Relaxed structures from a DFT study of Lu on Hf's site next to interstitial Li in HfO2 (P21/c)

They can include metastable forms and reference structures, such as a clean host or a free molecule. Learned potentials proposed many of the starting structures, and made any amorphous part.

A periodic cell (Hf47LiLuO96, charge +1, net moment 1 μB), relaxed in HSEsol:
145
Lattice="-4.2175 10.3054 -5.1754 4.2175 10.3054 5.1754 11.0328 -5.1527 -5.1754" pbc="T T T"
Hf 7.702 7.517 -8.845
O 6.125 6.405 -7.86
O 6.627 3.91 -7.678
O 6.597 9.06 -7.672
O 8.415 1.778 -6.946
O 3.33 6.872 -6.924
O 8.412 6.895 -6.946
Hf 5.061 2.802 -6.698
Hf -0.047 7.949 -6.663
Hf 5.068 7.941 -6.705
Hf 7.255 0.283 -6.273
Hf 7.254 5.37 -6.259
Hf 7.26 10.52 -6.266
Hf 2.186 5.33 -6.237
Hf 2.183 10.521 -6.244
O 8.963 -0.813 -6.031
O 3.913 4.315 -5.993
O 8.988 4.32 -6.01
O -1.163 9.48 -5.995
O 3.906 9.458 -6.012
O 8.983 9.47 -5.999
O 5.691 1.325 -5.28
O 10.784 1.341 -5.286
O 0.627 6.488 -5.264
O 5.691 6.49 -5.283
O 10.772 6.466 -5.268
O 0.625 11.636 -5.273
O 5.703 11.632 -5.29
O 10.807 11.628 -5.275
O 10.838 -3.874 -5.23
O 6.191 3.822 -5.082
O 1.113 8.974 -5.07
O 6.194 8.975 -5.084
O 7.984 0.856 -4.371
O 7.969 5.986 -4.361
O 2.909 11.142 -4.362
O -2.144 11.155 -4.351
O 7.989 11.151 -4.368
O 2.893 5.976 -4.341
Hf 9.718 -0.203 -4.119
Hf 4.64 4.945 -4.095
Hf 9.68 4.911 -4.11
Hf -0.438 10.103 -4.091
Hf 4.642 10.096 -4.112
Hf 9.703 10.098 -4.107
Hf 9.714 15.263 -4.11
Hf 6.815 2.361 -3.663
Hf 11.919 2.367 -3.669
Hf 1.776 7.538 -3.652
Hf 6.825 7.518 -3.67
Hf 11.79 7.474 -3.666
Hf 1.744 12.666 -3.665
Hf 6.833 12.669 -3.671
Hf 11.919 12.681 -3.671
O 8.526 -1.764 -3.48
O 3.513 3.395 -3.423
O 8.543 3.404 -3.41
O -1.588 8.553 -3.433
O 3.493 8.577 -3.404
O 8.563 8.562 -3.407
O -1.605 13.73 -3.404
O 3.474 13.703 -3.412
O 8.54 13.753 -3.403
O 5.269 1.231 -2.687
O 10.354 1.246 -2.703
O 0.195 6.441 -2.688
O 5.267 6.404 -2.689
O 10.287 6.371 -2.688
O 5.28 11.549 -2.703
O 0.19 11.559 -2.677
O 10.349 11.568 -2.702
O 0.733 3.972 -2.59
O 5.224 16.665 -2.638
O 5.747 -1.261 -2.472
O 5.765 3.909 -2.483
O 10.83 3.896 -2.494
O 0.689 9.08 -2.48
O 5.772 9.061 -2.487
O 10.844 9.063 -2.485
O 0.682 14.208 -2.48
O 5.766 14.201 -2.5
O 7.55 1.731 -1.773
O 12.641 1.737 -1.777
O 2.463 1.764 -1.759
O 2.481 6.909 -1.764
O 7.54 6.895 -1.761
O 12.536 6.925 -1.763
O 2.48 12.036 -1.776
O 7.564 12.038 -1.776
O 2.454 17.197 -1.728
Lu -0.744 2.746 -1.544
Hf 4.201 2.793 -1.506
Hf 9.273 2.779 -1.519
Hf 4.209 7.949 -1.506
Hf 9.26 7.928 -1.507
Hf -0.871 7.956 -1.517
Hf -0.897 13.098 -1.52
Hf 4.209 13.081 -1.528
Hf 1.333 0.206 -1.071
Hf 11.453 5.336 -1.075
Hf 1.324 5.375 -1.084
Hf 6.391 5.363 -1.072
Hf 1.321 10.532 -1.073
Hf 6.414 10.517 -1.086
Hf 1.312 15.646 -1.069
O 3.053 4.327 -0.831
O 8.119 4.307 -0.821
O 13.195 4.32 -0.816
O 3.039 9.473 -0.805
O 8.155 9.465 -0.812
O 3.066 14.624 -0.821
Li 12.244 8.051 -0.345
O 4.841 6.489 -0.098
O 9.892 6.47 -0.069
O 4.867 11.631 -0.125
O 5.325 3.824 0.105
O 10.403 3.818 0.097
O 0.288 3.866 0.124
O 10.485 8.923 0.095
O 0.249 8.991 0.103
O 5.34 8.974 0.105
O 0.217 14.112 0.098
O 5.346 14.117 0.067
O 0.237 19.274 0.097
O 2.056 6.019 0.806
O 7.11 5.977 0.836
O 12.211 6.081 0.777
O 7.147 11.124 0.819
O 2.088 11.251 0.83
O 2.037 16.23 0.877
Hf 3.855 15.324 1.035
Hf 3.765 4.946 1.074
Hf 8.828 4.918 1.073
Hf 3.793 10.083 1.072
Hf 8.861 10.082 1.074
Hf 5.963 7.508 1.521
Hf 6.008 12.665 1.489
Hf 10.944 7.471 1.632
O 2.542 13.752 1.654
O 7.707 8.546 1.773
O 2.597 8.607 1.781
O 4.481 11.509 2.434
O 4.403 6.395 2.491
O 4.9 9.039 2.695
Hf 3.333 7.943 3.665

A periodic cell (Hf47LiLuO96), relaxed in HSEsol:
145
Lattice="-4.2175 10.3054 -5.1754 4.2175 10.3054 5.1754 11.0328 -5.1527 -5.1754" pbc="T T T"
Hf 7.703 7.521 -8.851
O 6.126 6.413 -7.862
O 6.621 3.923 -7.674
O 6.596 9.06 -7.665
O 8.417 1.767 -6.952
O 3.323 6.867 -6.918
O 8.419 6.895 -6.949
Hf 5.064 2.806 -6.7
Hf -0.05 7.942 -6.653
Hf 5.063 7.938 -6.701
Hf 7.264 0.274 -6.267
Hf 7.265 5.373 -6.258
Hf 7.261 10.519 -6.257
Hf 2.163 5.33 -6.219
Hf 2.182 10.522 -6.242
O 8.964 -0.808 -5.981
O 3.905 4.311 -5.99
O 8.993 4.324 -6
O -1.17 9.474 -5.988
O 3.906 9.462 -6.012
O 8.982 9.462 -5.993
O 5.698 1.327 -5.283
O 10.785 1.339 -5.275
O 0.626 6.49 -5.259
O 5.697 6.486 -5.284
O 10.794 6.489 -5.27
O 0.626 11.638 -5.274
O 5.701 11.632 -5.284
O 10.782 11.636 -5.282
O 10.834 -3.865 -5.238
O 6.195 3.824 -5.082
O 1.11 8.978 -5.064
O 6.189 8.973 -5.082
O 7.986 0.865 -4.357
O 7.982 5.996 -4.362
O 2.903 11.134 -4.353
O 7.989 11.15 -4.363
O -2.142 11.166 -4.359
O 2.897 5.971 -4.336
Hf 9.718 -0.205 -4.109
Hf 4.639 4.941 -4.099
Hf 9.711 4.942 -4.105
Hf -0.442 10.101 -4.087
Hf 4.635 10.089 -4.106
Hf 9.715 10.096 -4.103
Hf 9.716 15.271 -4.114
Hf 6.826 2.37 -3.66
Hf 11.921 2.363 -3.669
Hf 1.75 7.516 -3.655
Hf 6.831 7.517 -3.669
Hf 11.932 7.53 -3.663
Hf 1.741 12.665 -3.661
Hf 6.832 12.668 -3.669
Hf 11.919 12.681 -3.68
O 8.52 -1.766 -3.461
O 3.522 3.385 -3.428
O 8.551 3.425 -3.404
O -1.604 8.581 -3.411
O 3.487 8.561 -3.417
O 8.556 8.571 -3.405
O -1.602 13.731 -3.402
O 3.48 13.687 -3.421
O 8.539 13.756 -3.408
O 5.279 1.231 -2.689
O 10.355 1.251 -2.694
O 0.173 6.42 -2.682
O 5.273 6.401 -2.692
O 10.323 6.392 -2.688
O 5.279 11.545 -2.7
O 0.19 11.554 -2.679
O 10.351 11.577 -2.704
O 0.791 3.97 -2.573
O 5.217 16.661 -2.636
O 5.746 -1.263 -2.464
O 5.769 3.911 -2.482
O 10.84 3.902 -2.494
O 0.686 9.066 -2.478
O 5.769 9.058 -2.49
O 10.839 9.079 -2.483
O 0.683 14.206 -2.484
O 5.764 14.199 -2.498
O 7.553 1.738 -1.765
O 12.636 1.737 -1.772
O 2.477 1.753 -1.765
O 2.475 6.903 -1.766
O 7.551 6.891 -1.765
O 2.469 12.047 -1.757
O 7.566 12.038 -1.778
O 2.452 17.215 -1.756
O 12.55 6.943 -1.737
Lu -0.746 2.777 -1.588
Hf 4.203 2.792 -1.51
Hf 9.28 2.785 -1.52
Hf 4.205 7.943 -1.516
Hf 9.284 7.927 -1.521
Hf -0.874 7.952 -1.513
Hf -0.885 13.098 -1.51
Hf 4.2 13.086 -1.518
Hf 1.327 0.211 -1.075
Hf 1.322 5.37 -1.082
Hf 6.396 5.366 -1.074
Hf 11.454 5.353 -1.085
Hf 1.32 10.521 -1.062
Hf 6.415 10.513 -1.086
Hf 1.316 15.668 -1.077
O 3.072 14.655 -0.865
O 3.062 4.326 -0.83
O 8.122 4.308 -0.819
O 13.197 4.329 -0.826
O 3.053 9.471 -0.827
O 8.162 9.463 -0.817
Li 12.311 8.028 -0.274
O 4.843 6.487 -0.104
O 9.889 6.467 -0.066
O 4.865 11.626 -0.125
O 5.332 3.822 0.105
O 10.407 3.82 0.096
O 0.292 3.871 0.13
O 10.489 8.918 0.101
O 0.245 8.981 0.102
O 5.345 8.972 0.097
O 0.236 14.138 0.098
O 5.332 14.112 0.07
O 0.235 19.28 0.096
O 2.058 6.012 0.812
O 7.111 5.974 0.834
O 12.211 6.088 0.779
O 2.046 11.135 0.842
O 7.152 11.125 0.812
O 2.041 16.312 0.812
Hf 3.768 4.942 1.074
Hf 8.828 4.912 1.075
Hf 3.783 10.079 1.068
Hf 8.864 10.082 1.069
Hf 3.774 15.25 1.063
Hf 5.966 7.514 1.514
Hf 6.001 12.665 1.487
Hf 10.933 7.468 1.639
O 2.61 13.734 1.666
O 7.714 8.549 1.766
O 2.614 8.57 1.769
O 4.494 11.496 2.434
O 4.405 6.393 2.486
O 4.9 9.034 2.694
Hf 3.331 7.944 3.663
